Computed values

hexagonal Ti<sub>2</sub>ON [P-62m], 1/1 superlattice by DFT (LDA) => near-Fermi-level density of states (DOS, window half-width ≈ 0.4 eV) 0.556 states/eV per atom
cubic FeCoPt<sub>6</sub> [Fm-3m], 1/1 superlattice by rVV10 => near-Fermi-level density of states (DOS, window half-width ≈ 0.4 eV) 1.199 states/eV per atom, spin polarization ratio near the Fermi energy -38.81 %, maximum spin magnetic moment on a single atom 3.238 μB, MAE per atom (> 0 for easy axis) 0.000 meV per atom, MCA energy density (+ easy axis, − easy plane) 0.000 MJ/m³, atomic orbital magnetic moment (most magnetic element) 0.106 μB
CdPbZr6 [P4/mmm], 1 + 1 superlattice by DFT-PBEsol => near-Fermi-level density of states (DOS, window half-width ≈ 0.4 eV) 0.992 states/eV per atom
orthorhombic CrMnAs<sub>2</sub> [Pmn2<sub>1</sub>] by DFT-r2SCAN => near-Fermi-level density of states (DOS, window half-width ≈ 0.4 eV) 0.565 states/eV per atom, spin polarization ratio near the Fermi energy -22.23 %, maximum spin magnetic moment on a single atom 2.545 μB
rhombohedral AuSn<sub>4</sub>Sb [R-3m] by v2-sregTM => near-Fermi-level density of states (DOS, window half-width ≈ 0.4 eV) 0.453 states/eV per atom
HfInN2 [P4/nmm], 2 + 2 superlattice by DFT-PBEsol => near-Fermi-level density of states (DOS, window half-width ≈ 0.4 eV) 0.206 states/eV per atom
tetragonal YPt<sub>2</sub>Ga<sub>2</sub> [P4/nmm] by TPSS => near-Fermi-level density of states (DOS, window half-width ≈ 0.4 eV) 0.500 states/eV per atom
Nb3TaTiMo2 [R3m], 1 + 1 superlattice by WC => near-Fermi-level density of states (DOS, window half-width ≈ 0.4 eV) 1.094 states/eV per atom
monoclinic Ti<sub>4</sub>CrWAl<sub>2</sub>Ga<sub>2</sub> [Pm], 4/4 superlattice by DFT-PBEsol => near-Fermi-level density of states (DOS, window half-width ≈ 0.4 eV) 0.711 states/eV per atom, spin polarization ratio near the Fermi energy -16.95 %
orthorhombic ordered Ti<sub>3</sub>Ta<sub>0.5</sub>Nb<sub>0.5</sub> [Pmm2], 1/1 superlattice by DFT-PBEsol => near-Fermi-level density of states (DOS, window half-width ≈ 0.4 eV) 1.333 states/eV per atom
tetragonal SrNiRuGe<sub>2</sub> [I-4m2] by TPSS => near-Fermi-level density of states (DOS, window half-width ≈ 0.4 eV) 0.436 states/eV per atom
orthorhombic Nb<sub>2</sub>IrPtSi<sub>2</sub> [Pmc2<sub>1</sub>], 1/1 superlattice by HSE12 => near-Fermi-level density of states (DOS, window half-width ≈ 0.4 eV) 0.295 states/eV per atom